Simulation summary

Compound, Symmetry, Method, Result
orthorhombic EuRhIn2, Cmcm, r2SCAN, stiffness matrix element C11 102 GPa; stiffness matrix element C12 50.0 GPa; stiffness matrix element C13 84.3 GPa; stiffness matrix element C22 89.2 GPa; stiffness matrix element C23 45.4 GPa; stiffness matrix element C33 99.0 GPa
CuZn2(AsO4)2, P-1, r2SCAN, conduction-band density-of-states effective mass 15 m_e; N_C (300 K) 1.4e+21 per cm³; spacing of the two lowest conduction bands in the spin channel of the CBM 1.48 eV; effective mass of holes 7.4 m_e; hole DOS mass m_dh 9.8 m_e; effective DOS N_v (T = 300 K) 7.7e+20 per cm³
orthorhombic Mg3Ga9Al2, Immm, r2SCAN, n(Ga 4s) per atom summed over filled states 1.2; mean energy of the filled gallium 4s states measured from the Fermi level -6.23 eV; n(Ga 4p) per atom summed over filled states 2.3; mean energy of the filled gallium 4p states measured from the Fermi level -3.90 eV; n(Al 3p) per atom summed over filled states 2.1; mean energy of the filled aluminum 3p states measured from the Fermi level -4.63 eV
rhombohedral Mg4Pt3, R-3m, r2SCAN, calculated energy band gap 0.00 eV
monoclinic Rb3LiNp2S6, C2/m, r2SCAN+rVV10, principal EFG component V_zz at the Li site 0.036 ×10²¹ V/m²; Li quadrupolar asymmetry parameter η_Q 0.49; magnitude of the Li quadrupole coupling constant 0.035 MHz; highest NQR transition frequency for Li 0.018 MHz
monoclinic Cs2NpO2(SO4)2, P21/c, r2SCAN+U, average partial charge on cesium by Bader partitioning 0.93 e; average partial charge on neptunium by Bader partitioning 2.95 e; average partial charge on sulfur by Bader partitioning 4.06 e; average partial charge on oxygen by Bader partitioning -1.29 e
rhombohedral CsMgH3, R-3m, r2SCAN+SOC, r²SCAN energy gap with spin-orbit interaction 3.28 eV
MgFe2P2, I4/mmm, r2SCAN, plasma frequency 1.80 eV; r.m.s. Fermi speed 2.81 ×10⁵ m/s; ρ_0λ product 46.5 ×10⁻¹⁶ Ω m²; minimum unscreened plasma frequency 1.76 eV; largest principal plasma frequency 1.87 eV; resistivity–mean free path product along the best axis 43.1 ×10⁻¹⁶ Ω m²
Na2TeI6, R-3, r2SCAN+rVV10, conduction-band effective mass parallel to the ab plane 3.6 m_e; electron effective mass along c 1.1 m_e
orthorhombic indium(III) arsenate, Pnma, r2SCAN, CBM effective mass 0.34 m_e
trigonal RbLiNpBr6, P-31c, r2SCAN+U, Np magnetic moment 2.99 μ_B
trigonal PtAu2, P-3m1, HSE06, calculated energy band gap 0.00 eV
monoclinic LaAcIn2Se4, P2/m, r2SCAN+rVV10, nearest-neighbour bond length d(La–Se) 3.02 Å; nearest-neighbour bond length d(Ac–Se) 3.10 Å; nearest-neighbour bond length d(In–Se) 3.29 Å
tetragonal SrZn2AlSn, I4mm, r2SCAN, principal EFG component V_zz at the Sn site -0.54 ×10²¹ V/m²; Sn quadrupolar asymmetry parameter η_Q 0.00
tetragonal Y4TiCo5, P4/mmm, r2SCAN, imaginary part of the dielectric constant due to interband transitions at 0.5 eV 25; imaginary part of the dielectric constant due to interband transitions at 0.75 eV 11; imaginary part of the dielectric constant due to interband transitions at 1 eV 10; imaginary part of the dielectric constant due to interband transitions at 1.25 eV 14; imaginary part of the dielectric constant due to interband transitions at 1.5 eV 16; imaginary part of the dielectric constant due to interband transitions at 2 eV 21
tetragonal RhPdBi, P4/nmm, r2SCAN, average volume per atom 18.8 Å3/atom
SrCuAl2, Cmcm, r2SCAN, average volume per atom 21.7 Å3/atom
monoclinic K2WCl2F4, C2/m, r2SCAN+U, calculated direct band gap 2.68 eV; calculated E_gap with SO coupling 2.67 eV
monoclinic BaCrSeO6, C2, r2SCAN, stiffness matrix element C44 36.0 GPa; stiffness matrix element C55 39.8 GPa; stiffness matrix element C66 42.0 GPa; stiffness matrix element C15 19.7 GPa; stiffness matrix element C25 -19.2 GPa; stiffness matrix element C35 2.7 GPa
tetragonal Sr2MgPd4Zn3, P-4m2, r2SCAN, nearest-neighbour bond length d(Pd–Zn) 2.54 Å; nearest-neighbour bond length d(Mg–Pd) 2.62 Å; nearest-neighbour bond length d(Sr–Zn) 3.29 Å
trigonal HfRh2P2, P-3m1, r2SCAN, plasma frequency 4.70 eV; r.m.s. Fermi speed 5.81 ×10⁵ m/s; ρ_0λ product 14.1 ×10⁻¹⁶ Ω m²; minimum unscreened plasma frequency 4.56 eV; largest principal plasma frequency 4.97 eV; resistivity–mean free path product along the best axis 12.8 ×10⁻¹⁶ Ω m²
orthorhombic ScFe2BC, Cmcm, r2SCAN, principal EFG component V_zz at the Sc site 3.25 ×10²¹ V/m²; Sc quadrupolar asymmetry parameter η_Q 0.09; magnitude of the Sc quadrupole coupling constant 17.3 MHz; highest NQR transition frequency for Sc 3.70 MHz; principal EFG component V_zz at the Fe site 2.82 ×10²¹ V/m²; Fe quadrupolar asymmetry parameter η_Q 0.39
cubic ZrPtCu4, F-43m, r2SCAN, average atomic basin volume of zirconium from Bader analysis 12.8 Å^3; average atomic basin volume of platinum from Bader analysis 20.6 Å^3; average atomic basin volume of copper from Bader analysis 11.8 Å^3
tetragonal CuGa2Se4, P-42m, r2SCAN, principal EFG component V_zz at the Cu site 0.58 ×10²¹ V/m²; Cu quadrupolar asymmetry parameter η_Q 0.00; magnitude of the Cu quadrupole coupling constant 3.09 MHz; highest NQR transition frequency for Cu 1.55 MHz; principal EFG component V_zz at the Ga site -0.75 ×10²¹ V/m²; Ga quadrupolar asymmetry parameter η_Q 0.24